Calculated properties

ZrRuRhPt [Pmmm]; r2SCAN; avg. Bader charge (Zr): 1.77 e; avg. Bader charge (Ru): -0.31 e; avg. Bader charge (Rh): -0.49 e; avg. Bader charge (Pt): -0.97 e
C20H18N2O6 [P-1]; r2SCAN+rVV10; K/G: 2.00; v_l: 3.93 km s⁻¹; shear wave velocity: 2.15 km s⁻¹; average speed of sound: 2.40 km s⁻¹; Debye temperature: 345 K; κ_L,min: 1.1 W/(m·K)
Sr2Au7Ge [P-4m2]; r2SCAN; L* (CIELAB colour): 79; redness (a*): 3; colour coordinate b*: 11; chroma C*: 11
Mg8Ni2In3 [Cmmm]; r2SCAN; V/N: 21.1 Å³/atom
La4Cu3Si [Pmm2]; r2SCAN; net spin moment: 0.00 μ_B/atom
Ni4RhPt [P4/mmm]; r2SCAN; d ln μ/d ln V of the magnetic moment μ: 0.89; K: 224 GPa
Co4Si [P-1]; r2SCAN; Co 3d orbital occupancy per atom: 7.8; occupied Co 3d band center relative to the Fermi level: -2.72 eV; Si 3p orbital occupancy per atom: 3.2; occupied Si 3p band center relative to the Fermi level: -5.10 eV
La6Ge2Te3S [C2/m]; r2SCAN+rVV10; mean La Bader volume: 24.2 Å^3; mean Ge Bader volume: 36.8 Å^3; mean Te Bader volume: 42.4 Å^3; mean S Bader volume: 31.1 Å^3
LaFe5Al7 [Imm2]; r2SCAN; V/N: 15.2 Å³/atom
CuSbAsO6 [C2/c]; r2SCAN+U; magnitude of the spin contribution to the copper magnetic moment in the presence of SOC: 0.76 Bohr magnetons
NaMgIrO4 [Imma]; r2SCAN; net spin moment: 0.00 μ_B/atom
Sr2PtAu3In4 [P-4m2]; r2SCAN; ε″ (interband, 3 eV): 5.5; ε″ (interband, 5 eV): 5.2
RhICl2 [C2/m]; r2SCAN+rVV10; valence band DOS mass: 1.6 m_0; N_v at 300 K: 5e+19 cm^-3; ΔE(VB1–VB2): 0.66 eV
Ti2AuAl3 [P63/mmc]; r2SCAN; V/N: 16.0 Å³/atom
OsO2Br2 [I4/mmm]; r2SCAN+rVV10; density of states at the Fermi level with spin-orbit coupling: 0.78 per eV per atom
LiGeVO5 [P21/m]; r2SCAN shifted to the HSE06 gap; RI (long-wavelength limit): 1.94; optical dielectric constant: 3.78; real part of the complex refractive index at 589 nm: 2.00; optical anisotropy Δn in the long-wavelength limit: 0.101; birefringence value (Δn) at λ = 589 nm: 0.126; Abbe number V_d: 22